Calculated properties

vapor-phase conversion of Pt(CH3)2(CO) into PtH(GeH3)(CH3)2(CO) via GeH4 oxidative addition by collision-limit rate theory on PBE0-D3(BJ)//ωB97X-D3(BJ) (remark: the same calculation in ωB97M-V missed its lab check on rates; no saddle was found, and the real rate may be far lower; a species has a lower, rearranged form; may be far slower at low pressure; the bond is only partly broken in the product) → log10 k_∞ at 100 °C (upper limit, k_∞ in cm³ molecule⁻¹ s⁻¹) -9.5, log10 k_∞ at 200 °C (upper limit, k_∞ in cm³ molecule⁻¹ s⁻¹) -9.5, log10 k_∞ at 300 °C (upper limit, k_∞ in cm³ molecule⁻¹ s⁻¹) -9.4, log10 k_∞ at 400 °C (upper limit, k_∞ in cm³ molecule⁻¹ s⁻¹) -9.4
Cl_O in amorphous In-Ga-Zn-O (In:Ga:Zn = 3:1:1) by HSE06 (relaxed in HSE06) (remark: a learned potential made the glass; not checked against measurements) → O vacancy filling energy standard deviation across sites (½Cl2 as the source, initial charge 0, final charge +1, Fermi energy at the CBM) 0.55 eV, O vacancy filling energy standard deviation across sites (½Cl2 as the source, initial charge +2, final charge +1, Fermi energy at the CBM) 0.64 eV
amorphous SiO2 with 2.1 OSiMe3 and 2.1 OH per nm², etch step (*O)3Si(OSi(CH3)3) + H2O(g) → (*O)2Si(OH)(OSi(CH3)3) + *OH (H2O breaking the Si-O back bond), at the Si that starts bonded to O at 1.59, O at 1.61, O at 1.65 and O at 1.65 Å, whose 1.65 Å bond breaks, 1.45 nm² cell by RPBE//r2SCAN+rVV10 (remark: r2SCAN+rVV10 missed its lab check on barriers; one patch of a glass that a learned potential made; one site of one small amorphous model) → activation energy E_a with respect to the adsorbed reactant state 0.96 eV, E(TS) − E(separated reactants) 0.92 eV, reverse activation barrier 2.13 eV
monoclinic hafnium dioxide, O-site S paired with Hf-site Y (SO–YHf), charge +3, on the O site with 3 Hf at 2.04 to 2.14 Å, atom: O with 1 S at 1.73 Å, 2 Hf at 2.17 to 2.34 Å and 1 Y at 2.28 Å, 1.7 Å from the defect by HSE06 ΔSCF on r2SCAN geometries (remark: such values missed their lab check) → O 1s binding energy shift with respect to the corresponding site in the pristine bulk 2.19 eV, O 1s core-level shift with respect to the site-averaged pristine bulk value 1.94 eV
monoclinic ZrO2 (P21/c), Pb on Zr's site, charge +1, spin 1/2, about C1 symmetry, nucleus: Pb with 7 O at 2.09 to 2.49 Å, part of the defect, 2.49 Å from the atom with the most spin by HSE06 → Voronoi spin population of the atom -0.001 electrons, s-projected spin magnetization within the atom's PAW sphere -0.005 electrons, p-orbital spin population in the atom's PAW sphere -0.004 electrons, d-projected spin magnetization within the atom's PAW sphere 0.005 electrons
amorphous In-Zn oxide (In:Zn = 1:5), O atom (bonded to 2 In and 2 Zn; 2.97 Å from the defect) at an O vacancy holding one H (charge -1; as H on metal; the missing O was bonded to 2 In and 2 Zn; nearest metals Zn at 1.8 Å, In at 2.3 Å, In at 2.4 Å, Zn at 2.7 Å and Zn at 3.6 Å) by HSE06 on r2SCAN geometries (remark: such values missed their lab check; a learned potential made the glass; it may ionize in a larger cell; metals trap two of the electrons, and in HSE06 such forms are almost never as stable as charge +1) → C_Q(¹⁷O) 2.47 MHz
SiO2 on the polar faces of GaN, Ga atom (bonded to 3 N at 1.96 to 2.00 Å; 0.0 Å from the defect's centre; 0.7 Å into the GaN from the interface at the Ga face (0001) of GaN) at a Ga dangling bond (backed by three N) (charge 0; spin moment 1 μB; 0.7 Å into the GaN from the interface at the Ga face (0001) of GaN) in a stack by PBEsol ΔSCF on HSE06 geometries (remark: atoms' shifts narrowly missed their lab check; one small model of the interface; the mean of any spin-split line) → Ga 2p CLS vs. the mean BE in the defect-free GaN interior -0.43 eV
gaseous [Al(NMe2)3]2, name: tris(dimethylamido)aluminium dimer by binary-encounter-Bethe (BEB) theory on G0W0 levels//ωB97X-D3(BJ) (remark: not checked against measurements) → electron impact energy at maximum σ_ion 72 eV
Se vacancy with added 2 F near the interface of amorphous Al2O3 on monolayer WSe2, located in the single layer of WSe2, 1.6 Å off interface #1 by HSE06+D3(BJ) (remark: one site in one model; includes a wider rearrangement of the stack; not checked against measurements) → total detachment energy of 2 F to free atoms at unchanged charge state 0 9.23 eV, total detachment energy of 2 F to free atoms at unchanged charge state -1 9.42 eV, binding energy (positive if bound) relative to 2 free F atoms (Fermi level at the VBM of monolayer WSe2) 9.23 eV, binding energy (positive if bound) relative to 2 free F atoms (Fermi level at mid-gap of monolayer WSe2) 9.23 eV
Ge_B-doped cubic BN (F-43m) at 6.25% B-site occupancy (5.3×10^21 cm^-3), periodic dopants in the neutral charge state, lattice vectors of the r2SCAN-relaxed undoped host, spin-orbit effects omitted by HSE06 on r2SCAN geometries (remark: not checked against measurements) → Fermi level position above the conduction band edge of the undoped host in the rigid-band approximation (RBA) at the same electron count 1.160 eV, rigid-band DOS at E_F of the host at the same n-type carrier concentration 7.8e+21 per eV per cm³
Ru (elemental ruthenium) (P63/mmc, #194), ordered Re-for-Ru substitution (1 per 16 Ru sites), P-6m2 Ru15Re simulation cell, zero net charge by r²SCAN (remark: good to about 1 Å³) → volume change per Re atom relative to the pure host 1.0 Å³
α-Al2O3 (R-3c), Ca on Al's site next to Y on Al's site, in its lowest form at each charge by DD-r2SCAN (remark: not checked against measurements) → relaxation volume in charge state -1 with the Fermi level at the valence band maximum 24.6 Å³, V_rel (q = -1, E_F = CBM) 16.6 Å³, dΔE_f/dε for (001) in-plane biaxial strain (positive in tension), q = -1, ε_F = 0 at the VBM -964 meV/%, strain derivative of the defect formation energy for uniaxial stress along [100] (tensile strain positive), charge state -1, E_F at the VBM, minimum over defect orientations -359 meV/%, upper limit over orientations of the formation energy vs. tensile strain slope, uniaxial stress along [100], charge -1, Fermi energy at the valence band edge -323 meV/%
diffusion of the pair of substitutional S and a vacancy on Ir sites along the Σ3 (112)[1-10] symmetric tilt grain boundary in CsCl-type IrAl by r²SCAN (remark: not checked against measurements; a path might leave an antisite behind; a lower path may exist) → energy barrier to migration along [11-1] 4.83 eV, minimum migration barrier over directions, relative to the bulk value -0.60 eV, migration barrier in the easiest direction minus the bulk's, plus the segregation energy -1.77 eV
interstitial H in amorphous In-Hf-Zn oxide (In:Hf:Zn = 3:1:2), mean over sites by HSE06 (remark: a learned potential made the glass; not checked against measurements; the RPA puts such levels lower in energy) → thermodynamic transition level (+1/-1) below E_C (only the hydride considered at q = -1) -0.60 eV
CuPd (Pm-3m, #221), under [111] uniaxial tensile stress by r²SCAN → min. phonon freq. (5% tensile strain, small-supercell q-points, excl. Γ acoustic modes, imaginary if < 0) 0.94 THz, min. phonon freq. (7.5% tensile strain, small-supercell q-points, excl. Γ acoustic modes, imaginary if < 0) 0.35 THz
3C-SiC (F-43m), C on Si's site next to O on C's site, 3C polytype, charge +1, C3v symmetry, local vibrational mode: the highest of 2, mostly of atoms other than the defect's C and O, in a phonon gap by r²SCAN (remark: its lab check passed, but had no case like this) → vibrational frequency in the harmonic approximation 717 1/cm, harmonic vibrational wavenumber after ¹²C → ¹³C isotopic substitution of the defect's C 716 1/cm
O vacancy near the Al2O3/Ga-terminated GaAs(001) interface, 0.1 Å into the amorphous Al2O3 from interface 2, the lower cation-terminated (001) face of GaAs against Al2O3, at a site bonded to 1 Al + 2 Ga by TASK (remark: one site in one model; shallow levels aren't counted; a lower structure may be missing) → energetically favoured charge state with E_F at the top of the GaAs valence band 2 e, stable charge q at the GaAs conduction-band edge Fermi level position -1 e
reaction Ta(NH3)Cp(CO)* → Ta(NH3)(Cp)* + CO* on N-terminated ε-TaN(10-11) by rev-vdW-DF2 (remark: this method missed its lab check) → intrinsic activation energy of the surface step, from the adsorbed reactant 0.79 eV
short-circuited Cu/PbZr0.5Ti0.5O3/Cu heterostructure (tetragonal P4mm film, all layers (001)-oriented), 16 cation planes thick, ending in (Zr,Ti)O2 below and PbO above, ordered alloy, fcc Cu strained to fit the film, single domain, polarized away from the top interface by PBEsol on r2SCAN+rVV10 geometries (remark: the same calculation in HSE06 missed its lab check; an interface reacted; a band edge may be pinned at the Fermi level) → φ_Bn at the interface where P points from the electrode into the film 0.84 eV, conduction-band offset from the electrode Fermi level (P toward the interface) 0.18 eV, p-type Schottky barrier with polarisation pointing away from the interface 1.56 eV, Schottky barrier for holes Φ_Bp (P toward the contact) 2.21 eV
V-for-Si substitution in the near-interface region of SiO2 on polar-oriented 4H-SiC, SiO2 on carbon-face (000-1) 4H-SiC, site in the SiC 1.3 Å away from interface 2, with 4 nearest-neighbour C by HISS (remark: one site in one model; one charge is only metastable; includes a wider rearrangement of the stack; not converged with the cell's size) → E_t − E_v (-1/-2), 4H-SiC 4.23 eV, E_t − E_v (-1/-3), 4H-SiC 3.87 eV
Ge(100)-(2×1), with one Br on each dimer atom, etch step (*Ge)2(*GeBr)GeBr + Cl(g) → (*Ge)2GeBrCl + *GeBr• (Cl• breaking the Ge-Ge dimer bond), 1.28 nm² cell by RPBE//r2SCAN+rVV10 (remark: r2SCAN+rVV10 missed its lab check on barriers; a barrierless path may exist; its electronic state is in doubt; semilocal DFT tends to lower or remove radicals' barriers) → E_TS − E_IS 0.17 eV, overall energy barrier (largest energy rise from any state to any later state) 0.19 eV
InAl3As4 (P-43m), Fe on Al's site, an ordered alloy by DD-RSH-CAM (remark: less sure for a partly filled d or f shell; this method missed its lab check) → (0/−) charge transition level above the VBM 0.66 eV, (0/−) charge transition level below the CBM 1.60 eV
Ge4SeS3 (P-1, #2), Ge-site B (BGe), chemically ordered alloy, 2i position bonded to 2 sulfur and 1 selenium atoms at 2.47 Å on average, referenced to the pure elemental phases by rev-vdW-DF2 with HSE06 band edges (remark: a lower state may be missing; not checked against measurements) → defect formation enthalpy with the Fermi energy at midgap 1.17 eV, defect charge state q (E_F at midgap) 1 e
AlSb (F-43m), Cu on Al's site by r2SCAN+rVV10 with HSE06 band edges (remark: such peaks were too low in GaN; this method missed its lab check on levels) → photoluminescence peak energy for radiative recombination of a conduction-band electron with the defect in charge state -1 0.81 eV
AlN (aluminium nitride) (P63mc, #186), C interstitial at the c-screw threading dislocation, b = [0001], line direction [0001], lowest-energy core found, one defect every 10.0 Å along the line by HSE06 on r2SCAN geometries (remark: not checked against measurements) → thermodynamically stable defect charge state at the core, midgap Fermi level 0.00 e, most stable charge state in the bulk with the Fermi level at mid-gap 0.00 e, Fermi level above the bulk VBM at which the defect at the core changes between charge states +2 and +1 2.26 eV, Fermi level above the bulk VBM at which the defect at the core changes between charge states +1 and 0 2.72 eV, Fermi level above the bulk VBM at which the defect at the core changes between charge states 0 and -2 3.60 eV, +2/+1 charge-state transition energy in the bulk crystal, away from the dislocation, referenced to the bulk valence band edge 2.06 eV
reaction MoOCl4(g) + Si2Cl6(g) + 6 H2(g) → MoSi2(s) + 10 HCl(g) + H2O(g) by rev-vdW-DF2 (remark: this method missed its lab check, putting depositions too far uphill) → reaction energy without zero-point or thermal corrections 3.73 eV, reaction Gibbs energy at 200 °C with all gaseous species at partial pressures of 1 bar 1.68 eV, reaction Gibbs energy at 300 °C with all gaseous species at partial pressures of 1 bar 1.22 eV, reaction Gibbs energy at 400 °C with all gaseous species at partial pressures of 1 bar 0.77 eV
amorphous In-Ga oxide (In:Ga = 2:1), O atom (bonded to 3 In and 1 Ga; 3.59 Å from the defect) at an O vacancy with one H 4.4 Å away (charge +1; as H on metal; the missing O was bonded to 1 In and 2 Ga; the metals nearest to the vacant site are Ga at 2.1 Å, Ga at 2.5 Å, In at 2.7 Å, In at 3.1 Å and Ga at 3.2 Å) by HSE06 on r2SCAN geometries (remark: such values missed their lab check; a learned potential made the glass) → C_Q(¹⁷O) -2.09 MHz
clean GaN(10-10), C atom (in C3H7O; bonded to H, O and 2 C) of reacted iPrOH (split into C3H7O (on Ga) and H (on N)), surface coverage 1.01 nm⁻² by r2SCAN ΔSCF on r2SCAN+rVV10 geometries (remark: its lab check passed, but had no case like this; other products may be lower) → C 1s core ionization energy (relative to the vacuum level of the surface with no adsorbate, calibrated using one experimental peak) 290.55 eV
wurtzite-type AlN with indium substituted on 4.17% and lutetium on 4.17% of the cation sites, zero stress, single Al44In2Lu2N48 SQS, homogeneous polarization switching via the nonpolar h-BN-like phase by PBEsol (remark: not checked against measurements) → ferroelectric switching barrier 200.7 meV per formula unit, E_reversed − E_initial (dopants fixed in place) 2.0 meV per formula unit, P_s = ΔP/2 along the c axis 129.5 μC/cm²
clean Ni(111), ordered monolayer of the thiol C10H5F17S (R-SH → RS* + ½ H2, R = 1H,1H,2H,2H-perfluorodecyl) by r2SCAN+rVV10 on rev-vdW-DF2 geometries (remark: this kind of calculation missed its lab check) → grafting density giving the lowest per-molecule energy (of 2.4, 2.75 and 3.21) 3.21 molecules/nm²
InGaZnO4 in the amorphous state, reaction In-O + HBr → In-Br + H-O of one molecule with one In-O bond, one site picked for a low TS, d(In–O) = 2.19 Å, CN(attacked In) = 6 O, CN(leaving O) = 1 Zn + 3 In, angles to the bond at O = 93°, 98°, 128° by r2SCAN+rVV10 (remark: this method missed its lab check on reaction energies; a learned potential made the glass; other bonds change too; the search is unsure in glasses with a metal; the molecule falls apart with no barrier; the attacked bond doesn't fully break) → Δ_rE relative to the infinitely separated molecule and glass, negative if exoergic 0.05 eV
ZnSe (F-43m) with P on 6.25% of the Se sites (1.4×10²¹ cm⁻³), periodic array of neutral dopants, at the undoped r2SCAN lattice, no spin-orbit coupling by HSE06 on r2SCAN geometries (remark: this method missed its lab check) → calculated Δ(E_C − E_V) on doping for the host-like band edges -0.078 eV